Simulation summary

hybrid DFT (HSE06) predicts that a Cr interstitial defect in tetragonal lead(II) titanate (space group P4mm) (remark: a lower state may be missing; a less sure level; less sure for a partly filled d or f shell; a charge may not be stable; the host's gap is unsure; this method missed its lab check) has a double donor level (2+/+) above E$_v$ of 2.81 eV, a double donor level (2+/+) below E$_c$ of 0.34 eV, a donor level (+/0) above E$_v$ of 2.92 eV and a donor level (+/0) below E$_c$ of 0.23 eV. r2SCAN+rVV10 predicts that Ce-doped monoclinic (P21/c) HfO$_2$ with 12.5% of the cation sites substituted, the dopants filling adjacent cation planes in turn, normal to the polar phase's c axis (Hf$_{28}$Ce$_4$O$_{64}$ supercell, cell shape and volume relaxed to zero stress) has a β angle of 98.9 deg and a volume per cation site of 35.27 Å^3. DFT (r2SCAN) predicts that a Ga atom (bonded to 4 O; 2.73 Å from the defect) at interstitial H (charge -1; as H on metal; nearest metals Zn at 1.7 Å, In at 2.0 Å, Zn at 2.1 Å, Ga at 2.7 Å and Ga at 3.4 Å) in melt-quenched amorphous InGaZnO$_4$ (quench rate 270 K/ps) (remark: not checked against measurements; a learned potential made the glass; usually not the lowest form at this charge; without the cell's charged background, about 0.2 eV higher per unit of positive charge; with the core hole its sign may differ) has a ΔE$_B$(Ga 1s, initial state) with respect to the pristine-film Ga average of 0.18 eV and an initial-state chemical shift of the Ga 1s XPS binding energy from the same atom's defect-free value of -0.01 eV. transition-state theory on optB88-vdW//r2SCAN+rVV10 gives the reaction C2F3O2* → C2F3O* + O* at a full inhibitor layer of CF3COOH (bound by CF3COOH → C2O2F3* + ½ H2; 6.3 per nm²) on bare Ru(0001) surface (in-plane cell area 1.57 nm²) (remark: r2SCAN+rVV10 missed its lab check on layers' densities and losses) an Arrhenius activation energy for the forward reaction (250 °C) of 1.28 eV, a log10 of the forward rate constant in s⁻¹ at 250 °C of 0.8 and a log10(r$_{fwd}$ / s⁻¹) per site at 250 °C, reverse reaction neglected of 0.8. HSE06 + Boltzmann transport with a constant mean free path predicts that YNi$_4$As$_2$ (space group P4$_2$/mnm) (structure optimized with r2SCAN) (remark: not checked against measurements) has a three-axis average of the transverse orbital MR at a field-mean free path product of 100 T nm of 3.5 %, a three-axis average of the transverse orbital MR at a field-mean free path product of 1000 T nm of 56 %, a longitudinal orbital magnetoresistance Δρ/ρ at Bℓ = 100 T nm, averaged over three axes of 1.7 % and a longitudinal orbital magnetoresistance Δρ/ρ at Bℓ = 1000 T nm, averaged over three axes of 23 %. DFT (PBEsol) gives a 2-atom molybdenum cluster on the α-cristobalite SiO$_2$(101) surface functionalized with 4.9 Si-CH$_3$ groups/nm² (unreacted with the surface) (remark: the same calculation in r2SCAN+rVV10 missed its lab check; rests on an intact structure that is metastable against reacting with the surface; the flat form isn't level) an energy of the heaped or upright form less the flat-lying form of -0.16 eV. HISS gives an O dangling bond (backed by one Hf) with Cl in place of the O near the interface of amorphous HfO2 on monolayer WSe2 (a-HfO$_2$ side of interface 1, d = 1.3 Å) (remark: one site in one model; shallow levels aren't counted) a lowest-energy charge state throughout the monolayer WSe$_2$ gap of 0.00 e. PBE0-D3(BJ)//ωB97X-D3(BJ) gives gaseous BCl2(NH2) (name: aminodichloroborane) (remark: not checked against measurements) an adiabatic ionisation energy of 10.41 eV. RPBE on r2SCAN+rVV10 geometries gives adsorbate-free cubic-phase TaN(100) with structural distortion (remark: the thin slab distorts; the surface is metastable, as it has a lower form) an E$_{vac}$ − E$_F$ of 3.18 eV. harmonic transition-state theory on rev-vdW-DF2 predicts that the reaction MoCp(CO)2(NO)* → Mo(CO)2(NO)* + (Cp)* on Mo(110) precovered with 1.1 (Cp) per nm² (slab cell with a surface area of 1.75 nm²) (remark: this method missed its lab check on clean surfaces' barriers; it may split as it lands; DFT didn't follow the whole path; may be too fast, as any rise to the separated fragments isn't counted) has a log10 of the forward rate constant in s⁻¹ at 200 °C of -13.8, a log10 of the forward rate constant in s⁻¹ at 300 °C of -8.9 and a log10 of the forward rate constant in s⁻¹ at 400 °C of -5.5. ωB97M-V//ωB97X-D3(BJ) gives the gas-phase dissociation AlMe(iPr)⁻ → Al(iPr) + CH3⁻ (remark: not checked against measurements) a ΔE$_{diss}$(0 K) of 2.77 eV. hybrid DFT (HSE06) gives a N interstitial defect in diamond (carbon) (ground-state configuration in each charge state) a formation enthalpy change ΔH$_f$ of the defect (q = -1, E$_F$ = E$_{VBM}$) at -1.5% hydrostatic volumetric strain of 440 meV, a formation enthalpy change ΔH$_f$ of the defect (q = -1, E$_F$ = E$_{VBM}$) at +1.5% hydrostatic volumetric strain of -429 meV, a formation energy relative to the unstrained crystal at -2% biaxial strain in the (001) plane, most stable orientation, defect charge -1, Fermi energy at the valence band edge of -7 meV, a formation energy relative to the unstrained crystal at +2% biaxial strain in the (001) plane, most stable orientation, defect charge -1, Fermi energy at the valence band edge of -1674 meV, a change in defect formation energy at -1% strain under uniaxial stress along [110] for charge state -1, most favorable orientation, Fermi level at the VBM of -44 meV and a change in defect formation energy at +1% strain under uniaxial stress along [110] for charge state -1, most favorable orientation, Fermi level at the VBM of -424 meV. RPBE predicts that interstitial O at the (103)[010] symmetric tilt grain boundary in C11b WSi2 (one solute atom per 1.00 nm²) (remark: not checked against measurements) has a free-surface minus interface segregation energy per solute atom (Rice-Wang, negative = embrittling), with the solute at its as-cleaved surface site of -3.33 eV. r2SCAN + SOC predicts that Nb$_4$CoSi (space group P4/mcc) (structure optimized with r2SCAN) has a ballistic conductance per unit area across the (001) plane of 0.511 ×10¹⁵ S/m², a ballistic conductance per unit area across the (100) plane of 0.408 ×10¹⁵ S/m², a ballistic conductance per unit area across the (110) plane of 0.413 ×10¹⁵ S/m², a ballistic conductance per unit area across the (101) plane of 0.480 ×10¹⁵ S/m² and a ballistic conductance per unit area across the (111) plane of 0.466 ×10¹⁵ S/m². r2SCAN+rVV10 predicts that a Cl atom (in Cl3MoO; bonded to Mo, and to Al of the surface; Cl-Mo 2.42 Å, Cl-surface Al 2.39 Å; one of 2 alike) of reacted MoOCl4 (split into Cl3MoO (on Al and Ni) and Cl (on Al and Ni)) on bare NiAl(110) (coverage 1.08 per nm²) (remark: other products may be lower) has a Δz above the uppermost heavy atom of the adsorbate-free surface of 2.4 angstrom. r2SCAN+rVV10 predicts that AlMe2Cl adsorbed on bare α-MoO3(010) (coverage 0.77 per nm², reacted: its Al on 2 O, rearranged, and in the adsorbate 1 Al-C bond opened and 1 C-C bond formed) (remark: not checked against measurements; electrons probably enter the slab's conduction band, so it's sensitive to the cell and method; counts from the monomer, though the vapour can be largely dimers; other products may be lower) has a ΔE$_{ads}$, reactive, from the gas phase (exothermic < 0) of -2.91 eV. r2SCAN+rVV10 gives an individual molybdenum adatom on a two-monolayer pseudomorphic copper film on Rh(111) (remark: not checked against measurements; the adatom is metastable, as it's lower once it enters or rearranges the surface; the program warned about an electronic state; functionals disagree on its spin; the slab's magnetism may be an artefact; the added element's arrangement is assumed) a surface migration energy by the hopping mechanism, easiest direction of 0.011 eV. ωB97X-D3(BJ) predicts that gaseous TeO2F2 (name: difluorodioxotellurium) has a Te–O interatomic distance (central atom to ligand) of 1.754 angstrom, a Te–F interatomic distance (central atom to ligand) of 1.848 angstrom, a F-Te-F bond angle of 93 deg, a fluorine–tellurium–oxygen angle of 107 deg and an O-Te-O bond angle of 129 deg. transition-state theory on r2SCAN+rVV10 predicts that butylsilane adsorbed on bare Cu(111) surface (in-plane cell area 0.88 nm²) has an activation energy for molecular desorption from the Arrhenius equation at 250 °C of 0.99 eV, a log10 of the prefactor of molecular desorption in s⁻¹ at 250 °C of 18.0, a common logarithm of k$_{des}$ in s⁻¹ for the molecularly adsorbed species leaving intact at 150 °C of 6.2, a common logarithm of k$_{des}$ in s⁻¹ for the molecularly adsorbed species leaving intact at 250 °C of 8.5, a common logarithm of k$_{des}$ in s⁻¹ for the molecularly adsorbed species leaving intact at 350 °C of 10.0 and a common logarithm of k$_{des}$ in s⁻¹ for the molecularly adsorbed species leaving intact at 450 °C of 11.0. LC-ωPBE-D3(BJ)/SMD//B3LYP-D4 with no outer waters and a literature proton hydration energy predicts that the aqueous half-reaction [Ce(C2H5NO2)(OH)(H2O)5]³⁺ + H2O + e⁻ ⇌ [Ce(C2H4NO2)(H2O)7]²⁺ (ligand, in any protonation state: glycinate) (remark: the same calculation in ωB97M-V/SMD missed its lab check; the method's mean absolute error on like measurements is 0.44 V) has a standard electrode potential relative to the standard hydrogen electrode (SHE) of 1.92 V. r2SCAN-D4//ωB97X-D3(BJ) predicts that the gas-phase dissociative electron attachment e⁻ + SnH2I → SnH2 + I⁻ (remark: not checked against measurements) has a thermodynamic threshold energy at 0 K of -1.08 eV. transition-state theory on ωB97M(2)//ωB97M-V predicts that the gas-phase reaction Sr(OiPr)2 → SrH(OiPr) + Me2CO (remark: not checked against measurements; the saddle lies below the separated products) has a lg(k∞/s⁻¹) at T = 200 °C of -3.9, a lg(k∞/s⁻¹) at T = 300 °C of 0.2 and a lg(k∞/s⁻¹) at T = 400 °C of 3.1. ωB97M(2)//PBE0-D3(BJ) gives the gas-phase reaction Ge(dmamp)2 + H2O → Ge(OH)(dmamp) + Hdmamp (dmamp: 1-dimethylamino-2-methyl-2-propoxo) (remark: not checked against measurements; the barrier from the reactants' complex may be much higher) an enthalpy of activation, ΔH‡, at T = 298 K for a single step, with separated reactants as the zero of enthalpy of 66.0 kJ/mol. r2SCAN+rVV10 gives single Li atom on freestanding monolayer h-BN with a tetravacancy (one N and its three nearest neighbours missing) (in the ground-state configuration) an out-of-plane distance from the center plane of the sheet of 0.04 angstrom, a net Bader charge of Li of 0.93 e, a m$_{Hirshfeld}$(Li) of 0.01 μB, a total spin moment of the cell of 3 μB, a shortest lithium–nitrogen distance of 2.06 angstrom and a shortest lithium–boron distance of 2.37 angstrom. r2SCAN + T-matrix and Boltzmann transport predicts that a B atom occupying an As lattice site in aluminium arsenide (N$_{defect}$ = 1e20 cm^-3, charge state -2, free-carrier scattering omitted) (remark: this method missed its lab check on dopants that give free carriers; the defect's scattering is probably a little low) has a phonon thermal conductivity at room temperature with defect-induced force-constant changes but no mass difference of 68.1 W/(m K). DFT (r2SCAN) gives interfacial P in the Rh(111)/N-TaN(0001) coincidence interface (N-terminated TaN, WC structure type) (1 solute per 1.00 nm², 16:13 surface unit cell match, twist angle 13.9°, TaN strain 1.5% and 1.5%) (remark: not checked against measurements; an idealized interface, with no sites tried inside the TaN; the host has moments that may be an artifact; the fracture surfaces are metastable) a fracture-surface segregation energy of a solute from a substitutional site in bulk Rh to the TaN fracture surface, negative if bound of -0.85 eV. transition-state theory on optB88-vdW//r2SCAN+rVV10 predicts that the reaction MoCl5 → MoCl4* + Cl* at a full inhibitor layer of acetylacetone (enol) (bound by Hacac + OH* → C5H7O2* + H2O; 3.0 per nm²), less one molecule per cell, on hydroxylated m-ZrO$_2$($\bar{1}$11) surface (4.5 bridging OH/nm²) (cell footprint 1.33 nm², gas pressure set to 10 Pa) (remark: not checked against measurements; an unconfirmed saddle; the product can fall back, so it assumes a further step that takes 1 s; the reference layer relaxed to a lower form; with estimated vibrations) has a log10 of the net turnover frequency in s⁻¹ at 250 °C, neglecting competing reactions of 3.0, a log10 of the net turnover frequency in s⁻¹ at 400 °C, neglecting competing reactions of -0.8 and a log10 of the net turnover frequency in s⁻¹ at 550 °C, neglecting competing reactions of -3.2. rev-vdW-DF2//r2SCAN+rVV10 predicts that the reaction HF(g) → HF(surface, split or whole) on HF/InP(110) (8.2 molecules nm⁻² adsorbed on the clean surface) (1.47 nm² slab cell) (remark: r2SCAN+rVV10 missed its lab check on metals; a rebuilt layer, which a real surface needn't reach) has an average ΔE of reaction over the coverage range from zero to the present coverage of -0.84 eV and a coverage-averaged reaction energy, 6.1 nm⁻² → this coverage of -0.67 eV. RPBE//r2SCAN+rVV10 gives the reaction S(g) → S(surface) on initially bare Al(111), after adsorbing 7.3 S per nm² (0.83 nm² cell) (remark: r2SCAN+rVV10 missed its lab check; a rebuilt layer, which a real surface needn't reach) an average ΔE of reaction over the coverage range from zero to the present coverage of -4.38 eV. r2SCAN+rVV10 predicts that the band of the antisymmetric stretch of H bonded to Ge and Si (one mode per cell) at the reacting site after the step Ge2H6(g) → Ge2H5* + H* (at neighbouring atoms of two dimers in one row (bare Si and bare Si)) on clean Si(001)-2×1 (2.4 nm² cell) (remark: not checked against measurements; this method's intensities are noisy on Si and Ge, and weak ones by twofold or more; the product may have lower forms) has an infrared band strength per cell for out-of-plane polarisation of 210 km/mol. r2SCAN-D4//ωB97X-D3(BJ) predicts that the gas-phase dissociative ionization e⁻ + ZrMe2 → ZrMe + CH3⁺ + 2 e⁻ (remark: not checked against measurements; a ground state's spin is unsure) has a thermodynamic threshold energy at 0 K of 13.10 eV. PBEsol on HSE06 geometries gives a Ge vacancy defect in tetragonal germanium(IV) oxide (charge -3, spin 1/2, about C1 symmetry, nucleus: Ge with 6 O at 1.76 to 1.98 Å, 4.33 Å from the atom with the most spin) a ⁷³Ge quadrupolar coupling constant of 23.2 MHz and an atomic spin population (Voronoi partitioning) of -0.001 electrons.